Calculated properties

## CuIn4 (space group I4/mmm, no. 139)
DFT (r2SCAN) results
unit-cell edge length a: 3.130 Å
lattice parameter c: 23.03 Å
density: 7.699 g/cm³
average nearest-neighbour interatomic distance: 2.945 Å

## TaZrSi2 (space group R-3m, no. 166)
PW91 results
theoretical bandgap energy: 0.00 eV